First-principles data

crystal, symmetry, system, theory, remark, result
HF2⁻ attack on a GeH2(SiH3)-OH cluster representing SiGe with Ge–O bond rupture in aqueous medium, -, "microsolvated by 3 extra waters, 1 mol/L etchant, associative route", DLPNO-CCSD(T)/CBS//B3LYP-D4 plus ωB97M-V/SMD solvation, this method missed its lab check, activation free energy at 25 °C (largest rise from the reactants or any earlier minimum) 65.5 kJ/mol; log10(k_Eyring/s⁻¹) per bond at 25 °C with 1 mol/L etchant 1.3
clean Mo(110), -, "reaction MoCl5 → MoCl4* + Cl* at a full inhibitor layer of hexafluoroacetylacetone (enol) (bound by Hhfac → C5HO2F6* + ½ H2; 2.6 per nm²), A = 1.54 nm² per cell", rev-vdW-DF2//r2SCAN+rVV10, "not checked against measurements; from a constrained structure, not a true saddle; the top may be a constrained point on the way into the layer", ETS − E(separated reactants) 0.55 eV
monoclinic ZrO2, -, "V_Zr–V_O center, charge -1, spin 1/2, on the O site with 3 Zr at a mean 2.09 Å, about C1 symmetry, nucleus: O with 4 Zr at 2.16 to 2.29 Å, 2.76 Å from the atom with the most spin", DD-PBE0 on HSE06 geometries, this charge is never the stable one, isotropic ¹⁷O HFCC -5.66 MHz; anisotropic ¹⁷O hyperfine coupling constant b (A∥ = a + 2b) -3.68 MHz; nuclear quadrupole coupling constant of ¹⁷O -0.81 MHz; ∫(ρ↑ − ρ↓) dV over the atom's Voronoi cell 0.019 electrons
gas-phase reaction SiMe2Cl2 + HF → SiMe2FCl + HCl, -, -, PBE0-D3(BJ), -, reaction enthalpy at 298 K -37.7 kJ/mol; reaction entropy at 298 K and 1 bar 8 J/(mol K)
wurtzite GaN, -, "V_Ga–B_Ga center, total spin moment of 1 μB in the +2 charge state and 0 μB in the +1 charge state, with a metastable structure in the +1 charge state", DD-r2SCAN, "the same atoms are lower as another defect; the spin is unsure; may be a broken-symmetry spin state; such barriers missed their lab check, and real ones can be far lower", electron capture barrier from Marcus theory (initial charge state +2) 1.73 eV; classical barrier for hole capture at charge state +1 (configuration-coordinate diagram) 0.01 eV; hole capture barrier from Marcus theory (initial charge state +1) 0.01 eV
adsorbed layer of hydrogen atoms on the mixed Mo–N termination of beta-Mo2N(001), -, in-plane cell area 1.08 nm², rev-vdW-DF2, at best metastable in rev-vdW-DF2, work function at a coverage of 16.7 per nm² 5.90 eV; mean atoms-in-molecules (Bader) net charge per adsorbate at 16.7 per square nanometre -0.28 e; work function at a coverage of 20.4 per nm² 5.94 eV; mean atoms-in-molecules (Bader) net charge per adsorbate at 20.4 per square nanometre -0.22 e; work function at a coverage of 22.2 per nm² 5.37 eV; mean atoms-in-molecules (Bader) net charge per adsorbate at 22.2 per square nanometre -0.17 e
NH3(ads) → NH2(ads) + H(ads) on the Rh(111) surface, -, -, harmonic transition-state theory on RPBE//rev-vdW-DF2, -, "decadic logarithm of the forward rate coefficient in s⁻¹ at 200 °C -2.3; decadic logarithm of the forward rate coefficient in s⁻¹ at 300 °C 0.2; decadic logarithm of the forward rate coefficient in s⁻¹ at 400 °C 2.0; log10 of the reverse rate constant in s⁻¹ at 300 °C, per site at unit coverages 2.7; log10 γ at 300 °C, γ = reaction probability per gas-surface collision -10.7"
AbA/BcB/CaC/AbA/BcB-stacked 5L MoSe2, -, "site letters run upward through the stack, cations lowercase and anions uppercase", r2SCAN+rVV10, not checked against measurements, E_CBM(0.56 Γ→K) − E_vac (top side) -4.245 eV; projected weight of the lowest-energy conduction band state on layer 1 from the bottom 25 %; projected weight of the lowest-energy conduction band state on layer 2 from the bottom 40 %; projected weight of the lowest-energy conduction band state on layer 3 from the bottom 25 %; projected weight of the lowest-energy conduction band state on layer 4 from the bottom 9 %; projected weight of the lowest-energy conduction band state on layer 5 from the bottom 2 %
"hydroxylated monoclinic HfO2(-111), with 2.3 terminal OH and 2.3 bridging OH per nm²", -, "loss peak (mostly the O-H stretch of OH bonded to Hf) in the infrared difference spectrum (after less before, reacting groups only, field normal to the surface, 20 cm-1 line width) of the step O-H* + Hf(OMe)4 → O-Hf(OMe)3* + MeOH, 1.3 nm² cell", r2SCAN+rVV10, not checked against measurements; the product may have lower forms, "infrared (IR) absorption intensity lost per simulation cell, as for one line of the same height 13 km/mol"
O vacancy near the interface of m-HfO2(001) on a-SiO2, -, "interface 1, 0.2 Å deep in the monoclinic HfO2", TASK, one site in one model; a metastable level in HSE06; the same calculation in HSE06 missed its lab check, defect level (+1/0) measured from the valence band edge of monoclinic HfO2 2.47 eV
amorphous InGaZnO_x (In/Ga/Zn molar ratio 1/1/4), -, "Ga atom (bonded to 4 O; 3.26 Å from the defect) at interstitial H (charge -1; as a hydroxyl; nearest metals Zn at 2.4 Å, Zn at 2.5 Å, Ga at 2.5 Å, Ga at 2.8 Å and In at 3.2 Å)", r²SCAN, "not checked against measurements; a learned potential made the glass; it may ionize in a larger cell; metals trap two of the electrons, and in HSE06 such forms are almost never as stable as charge +1; includes a lasting rearrangement of the glass; without the cell's charged background, about 0.2 eV higher per unit of positive charge; with the core hole its sign may differ", initial-state chemical shift of the Ga 1s binding energy from its mean in the defect-free film -0.14 eV; initial-state chemical shift of the Ga 1s XPS binding energy from the same atom's defect-free value 0.03 eV
amorphous InGaZnO_x (In/Ga/Zn molar ratio 1/3/6), -, "Zn atom (neighbours O at 1.93, 1.99, 2.00 and 2.24 Å; H at 1.70 Å; nearest metal Zn at 2.78 Å; 1.7 Å from the defect) at interstitial H (charge 0; as H on metal; nearest metals Zn at 1.7 Å, Zn at 1.7 Å, Zn at 2.6 Å, Zn at 3.3 Å and Ga at 3.4 Å)", HSE06 on r2SCAN geometries, a learned potential made the glass; the structure isn't a minimum in HSE06; this form is never the stable one in HSE06, local s spin magnetization inside the PAW sphere -0.015 electrons; p contribution to the atom's net spin in its projector augmented-wave (PAW) sphere -0.010 electrons; spin-up minus spin-down d occupation in the atom's PAW sphere 0.070 electrons
amorphous InGaZnO_x (In/Ga/Zn molar ratio 5/1/6), -, "O atom (bonded to 3 In; 2.93 Å from the defect) at interstitial H (charge -1; as H on metal; nearest metals In at 1.9 Å, Zn at 1.9 Å, Zn at 3.0 Å, In at 3.1 Å and In at 3.3 Å)", r²SCAN, such values missed their lab check; a learned potential made the glass; usually not the lowest form at this charge, ¹⁷O quadrupolar coupling constant C_Q 2.03 MHz; electric-field-gradient (EFG) asymmetry η 0.49
"amorphous Si3N4 with 4.3 NH2 and 4.3 NH per nm², carrying the product of N-H* + Ru(EtCp)(dmpd) → N-Ru(EtCp)* + Hdmpd", -, "H2 adsorbed, A = 1.16 nm² per cell", HSE06-D3(BJ)//r2SCAN+rVV10, not checked against measurements; includes a rearrangement of the surface; one patch of a glass that a learned potential made; the precursor's own reaction is doubtful; the reference surface relaxed to a lower form; the slab has a lower form, E_ads of the molecule (negative = bound) -0.29 eV
Ta3S2, Aem2, "r²SCAN geometry, c < a < b setting", r2SCAN + Boltzmann transport with a constant mean free path, "not checked against measurements; its Fermi surface is small, so slight doping could change this greatly", "transverse orbital magnetoresistance ratio averaged over three axes for field times mean free path of 100 T nm 5.5 %; transverse orbital magnetoresistance ratio averaged over three axes for field times mean free path of 1000 T nm 160 %; orbital Δρ/ρ (B ∥ I, three-axis average, Bℓ = 100 T nm) 3.0 %; orbital Δρ/ρ (B ∥ I, three-axis average, Bℓ = 1000 T nm) 38 %"
splitting of chemisorbed Ru(CH3CH) into a ruthenium adatom and adsorbed CH3CH on Ru(0001), -, -, rev-vdW-DF2, this method missed its lab check, energy barrier for the surface reaction from the adsorbed initial state 0.32 eV